Computed values

We ran r2SCAN meta-GGA on Ru2LaKO6 [I-42m] (-0.75% biaxial strain in the (001) plane) and found that its perpendicular strain ε⊥ along the (001) normal is 0.589 %.

When AlGaP2 [R3m] is calculated with DFT (PBE), the mean atomic volume is 21 Å³ per atom.

When titania-II [Pbcn] (+1% biaxial strain in the (100) plane) is calculated with DFT-LDA, the hole conductivity effective mass (directional harmonic mean) is 1.006 m₀, the E_strained − E_unstrained is 1.782 meV/atom and the ⟨σ∥⟩ (tension positive) is 3.096 GPa. In experiments on unstrained TiO2 (anatase, I41/amd), the hole mass is 0.8 m_e.

When TaSiCSn [Pmm2] is calculated with PET-OMat-S (machine-learned potential), the mean atomic volume is 17 Å³ per atom.

We ran PBE+D3(BJ) on SnSSe [P3m1] and found that its formation energy is -0.4 eV atom⁻¹.

We ran DFT (PBE) on a 2D slab of Sn2Zr2TeS3Se4 (remark: doubtful) and found that its E_vac − E_CBM is 5.7 eV.

We ran optB88-vdW on MoWS4 [P-6m2] (+3.6% uniaxial strain along [0001]) and found that its E_strained − E_unstrained is 3.091 meV/atom and its uniaxial tensile stress (negative in compression) is 1.324 GPa.

We ran DFT (PBEsol) on NbHf5N6 [C2/m] (+2% uniaxial strain along [100]) and found that its electronic density of states near the Fermi level (within about 0.4 eV) is 0.314 states/eV per atom, its E_strained − E_unstrained is 5.687 meV/atom and its uniaxial tensile stress (negative in compression) is 8.189 GPa.

When Al3Pt2 [P-3m1] is calculated with CHGNet 0.3.0 (machine-learned potential), the mean atomic volume is 16 Å³ per atom.

When R8 silicon [R-3] (-2% biaxial strain in the (0001) plane) is calculated with DFT (PBE), the calculated bandgap energy is 0.0 eV. In the lab, unstrained Si (crystalline, Fd-3m) shows a band gap of 1.1 eV.

We ran PET-OMat-S (machine-learned potential) on HfW2Si6 [C2/m] and found that its Hill shear modulus is 127.2 GPa and its polycrystalline Young's modulus (Hill) is 306.3 GPa.

When Zn2CdS3 [P3m1] (+1.6% biaxial strain in the (0001) plane) is calculated with DFT (PBEsol), the unit-cell parameter a is 3.946 Å, the length of lattice vector c is 19.08 Å, the crystal density is 4.381 g/cm^3, the average distance from each atom to its closest neighbor is 2.358 Å, the d_min(S–first shell) is 2.313 Å and the d_max from S to its first coordination shell is 2.516 Å.

When ZnPbSeTe [Fmmm] is calculated with DFT (PBEsol), the unit-cell parameter a is 7.577 Å, the lattice constant b is 8.445 Å, the length of lattice vector c is 13.56 Å, the crystal density is 7.335 g/cm^3, the average distance from each atom to its closest neighbor is 2.830 Å and the d_min(Pb–first shell) is 2.790 Å.

We ran DFT (PBE) on CdCaPI [Pmm2] (at 1 GPa) and found that its unit-cell parameter a is 4.496 Å, its lattice constant b is 4.719 Å, its length of lattice vector c is 6.776 Å, its crystal density is 3.585 g/cm^3, its average distance from each atom to its closest neighbor is 2.694 Å and its average of the 4 shortest interatomic distances from the P site is 2.610 Å.

We ran SevenNet-0 (machine-learned potential) on Sb2Ti2O7 [Fd-3m] and found that its Hill shear modulus is 64.81 GPa, its polycrystalline Young's modulus (Hill) is 172.2 GPa, its single-crystal elastic constant C11 is 271.0 GPa, its single-crystal elastic constant C12 is 115.0 GPa, its single-crystal elastic constant C44 is 57.24 GPa and its VRH Poisson's ratio is 0.328.

When a 2D slab of cesium fluoride is calculated with DFT-LDA, the E_vac − E_CBM is 0.9 eV.

We ran WC on CaPb3S2Se2 [R-3m] and found that its calculated bandgap energy is 0.6 eV.

We ran DFT (PBEsol) on Nb5Ta3N8 [Pm] (at 4 GPa) and found that its electronic density of states near the Fermi level (within about 0.4 eV) is 0.196 states/eV per atom.

We ran PET-OMat-S (machine-learned potential) on AlV [P-6m2] (on the lattice of TiAl) (remark: without LO-TO splitting) and found that its top zone-centre optical mode is 273 1/cm.

We ran MACE-MPA-0 (machine-learned potential) on PdSr2O3 [Immm] (+0.75% biaxial strain in the (100) plane) and found that its frequency of the lowest Γ-point optical mode (negative values denote imaginary frequencies) is -67.74 1/cm.

We ran DFT (PBE) on RuVSi [P-62m] (on the lattice of MoRuSi) and found that its N(EF) is 0.943 states/eV per atom, its DOS spin polarization near EF is 40.25 % and its highest spin magnetic moment among all atomic sites is 0.531 Bohr magnetons.

We ran PBE+D3(BJ) on Au2Sr [P6/mmm] (-1.5% biaxial strain in the (0001) plane, other dimensions held) and found that its electronic density of states near the Fermi level (within about 0.2 eV) is 0.323 states/eV per atom, its average Fermi velocity is 8.059 10⁵ m/s, its E_strained − E_unstrained is 7.766 meV/atom and its ⟨σ∥⟩ (tension positive) is -3.455 GPa.

When BiCd2AsTe6 [P31m] is calculated with DFT (PBE), the electronic density of states near the Fermi level (within about 0.2 eV) is 0.577 states/eV per atom.

When KCrSe2 [R-3m] (+0.5% biaxial strain in the (0001) plane) is calculated with PW91, the highest spin magnetic moment among all atomic sites is 3.120 Bohr magnetons.